Simulation summary

free pair of neutral magnesium and sulfur atoms, lowest state found, referenced to the free atoms / scalar-relativistic r2SCAN (remark: not checked against measurements) / interaction energy (0.4 Å apart) 934.8 eV / interaction energy (0.45 Å apart) 719.5 eV / interaction energy (0.5 Å apart) 539.3 eV / interaction energy (0.6 Å apart) 302.2 eV / interaction energy (0.7 Å apart) 178.4 eV / interaction energy (0.8 Å apart) 111.3 eV
free pair of neutral boron and argon atoms, lowest state found, referenced to the free atoms / scalar-relativistic ωB97M-V (remark: not checked against measurements) / interaction energy (0.3 Å apart) 965.7 eV / interaction energy (0.35 Å apart) 672.5 eV / interaction energy (0.4 Å apart) 483.2 eV / interaction energy (0.45 Å apart) 358.5 eV / interaction energy (0.5 Å apart) 274.6 eV / interaction energy (0.6 Å apart) 173.7 eV
free pair of neutral aluminum and cobalt atoms, lowest state found, referenced to the free atoms / scalar-relativistic Hartree-Fock (remark: not checked against measurements) / interaction energy (0.15 Å apart) 11785.6 eV / interaction energy (0.2 Å apart) 6744.5 eV / interaction energy (0.25 Å apart) 4310.6 eV / interaction energy (0.3 Å apart) 2830.2 eV / interaction energy (0.35 Å apart) 1905.0 eV / interaction energy (0.4 Å apart) 1328.2 eV
an isolated pair of neutral Rb and Cs atoms, lowest electronic state found, relative to the separate atoms / scalar-relativistic CCSD(T) (remark: not checked against measurements) / interaction energy (0.9 Å apart) 404.0 eV / interaction energy (1 Å apart) 275.1 eV / interaction energy (1.1 Å apart) 193.7 eV / interaction energy (1.2 Å apart) 138.7 eV / interaction energy (1.3 Å apart) 100.1 eV / interaction energy (1.4 Å apart) 73.36 eV